DFT results

Q: What does DFT-PBEsol give for Al5P4As (Imm2)?
A: The calculated minimum vertical band gap is 1.286 eV.

Task: estimate the DFT-r2SCAN result for CaHOF (#160).
Answer: a-axis length 3.576 Å, lattice constant c 14.83 Å, D_calc 2.308 g/cm3, mean distance to the closest neighbouring atom 1.524 Å, distance from hydrogen to the closest atom in its first coordination shell 0.969 Å and distance from H to its farthest first-shell neighbor 0.969 Å

Task: estimate the PET-OMAD-S+D3(BJ) (machine-learned potential) result for Zr2N2Se (#194) ((0001) in-plane biaxial strain of +0.5%).
Answer: strain energy 0.811 meV per atom and average in-plane stress (σ_xx + σ_yy)/2 (tensile > 0) 1.750 GPa

Q: What does DFT-HSE06 give for CoPt2Cu (#47)?
A: The lowest q = 0 optical phonon frequency ν_opt (minus sign if imaginary) is 79.11 cm-1.

Q: What does DFT-HSE06 give for Sn2Ge5C (R3m)?
A: The formation energy per atom is 0.48 eV atom⁻¹.

Q: What does AM05 give for Mg4Hg3O7 (#139) (remark: doubtful: it includes the strain energy of another functional's geometry)?
A: The formation energy per atom is -1.65 eV atom⁻¹.

Q: What does DFT-r2SCAN give for BeZnGe2N4 (#82) (3 GPa)?
A: The a-axis length is 4.329 Å, the lattice constant c is 8.610 Å, the D_calc is 5.674 g/cm3, the mean distance to the closest neighbouring atom is 1.831 Å, the distance from beryllium to the closest atom in its first coordination shell is 1.789 Å and the distance from Be to its farthest first-shell neighbor is 1.789 Å.

Q: What does PET-OMAD-S (machine-learned potential) give for ZrSi (#225)?
A: The relative energy vs. the Cmcm polymorph is 286.6 meV per atom.

Q: What does DFT-PBEsol give for ordered Sc0.25Ga0.25Al0.5N (#99) (4 GPa)?
A: The calculated bandgap energy is 0.61 eV.

Q: What does PBEsol+DMFT give for hexagonal perovskite BaNiO3?
A: The calculated bandgap energy is 1.92 eV.

Task: estimate the GW (G0W0 from HSE06) result for SrInF5 (#2).
Answer: calculated minimum vertical band gap 8.025 eV

Task: estimate the rVV10 result for ordered Zr0.5Ti0.5SeTe (#156) (uniaxial [11-20] strain of +1%, laterally clamped).
Answer: calculated bandgap energy 0.00 eV

Q: What does DFT-HSE06 give for K2Cu2SeTe (P-6m2)?
A: The formation energy per atom is -0.78 eV atom⁻¹.

Task: estimate the rMS-RPBEl result for NbWIr6 (#187).
Answer: N(E) within ~0.2 eV of E_F 0.426 states/eV per atom

Q: What does DFT-PBEsol give for ordered Ta0.75Nb0.25CoGe (#215) (uniaxial [110] strain of +1%, laterally clamped)?
A: The strain energy is 1.618 meV per atom and the σ (uniaxial, tension positive) is 3.430 GPa.

Q: What does DFT (LDA) give for GeBi2S4 (#166) (1.5 GPa)?
A: The calculated minimum vertical band gap is 0.185 eV.

Q: What does r2SCAN+D3(BJ) give for CsNbO3 (#160)?
A: The lowest q = 0 optical phonon frequency ν_opt (minus sign if imaginary) is 157.6 cm-1, the average electronic part of the relative permittivity is 4.435, the orientationally averaged refractive index in the long-wavelength limit is 2.106 and the refractive index difference n_e − n_o is -0.186.

Task: estimate the r2SCAN+SOC result for MgPt4AgSb (#123).
Answer: calculated bandgap energy 0.00 eV

Task: estimate the MS2 result for YPd2B2C (#139).
Answer: N(E) within ~0.2 eV of E_F 0.430 states/eV per atom

Task: estimate the DFT-PBEsol result for Au3AgCu2 (#123) (remark: without LO-TO splitting).
Answer: ω_max(Γ) 202 cm-1

Task: estimate the DFT-PBEsol result for ScPdCuSn (F-43m).
Answer: N(E) within ~0.2 eV of E_F 0.367 states/eV per atom, Fermi-surface average of v_F 5.346 10⁵ m/s, isotropic shear modulus μ (Hill approximation) 32.29 GPa, aggregate Young's modulus Y (VRH) 89.34 GPa, C11 140.8 GPa and C12 121.1 GPa

Q: What does DSH give for ordered MgHf0.5Zr0.5N2 (#10) ((010) in-plane biaxial strain of +3.6%)?
A: The calculated bandgap energy is 2.14 eV.

Task: estimate the MACE-MPA-0 (machine-learned potential) result for Rh3CuAl4 (#123).
Answer: lowest q = 0 optical phonon frequency ν_opt (minus sign if imaginary) 83.74 cm-1

Q: What does r2SCAN+rVV10 give for ScMn2Si2 (#139)?
A: The mean atomic volume is 14.6 Å³ per atom.

Q: What does AM05 give for HfSe2 (Fddd) (remark: doubtful: it includes the strain energy of another functional's geometry)?
A: The formation energy per atom is -1.31 eV atom⁻¹.

Task: estimate the DFT-r2SCAN result for RhPt2Zn (P4/mmm).
Answer: (ρλ)_ab 7.219 10⁻¹⁶ Ω m² and ρ_0λ along c 7.891 10⁻¹⁶ Ω m²

Task: estimate the DFT-r2SCAN result for RbHI2 (#140).
Answer: mean atomic volume 38.2 Å³ per atom

Q: What does PET-OMat-S (machine-learned potential) give for KMg2Cd2Sb3 (#166)?
A: The C44 is 11.11 GPa, the ν_H is 0.275, the aggregate compressional wave velocity V_P is 3.152 km s⁻¹, the transverse sound velocity v_t of the polycrystalline aggregate is 1.756 km s⁻¹ and the Debye temperature from elastic constants is 184.1 K.

Q: What does DFT (LDA) give for HgSnBiSb (#24) (remark: without LO-TO splitting)?
A: The ω_max(Γ) is 171 cm-1.

Task: estimate the DFT-PBEsol result for FeCo2In4 (#139) (remark: doubtful).
Answer: D_calc 9.025 g/cm3, mean distance to the closest neighbouring atom 2.664 Å, a-axis length 6.127 Å, lattice constant c 6.204 Å and average of the 6 shortest interatomic distances from the In site 2.664 Å

Task: estimate the DFT-PBEsol result for ordered Na0.5Li0.5SnF3 (#146).
Answer: static relative permittivity 8.9

Task: estimate the DFT-r2SCAN result for ordered BaAl0.5Ga1.5Se4 (#6).
Answer: electron effective mass m* 0.43 mₑ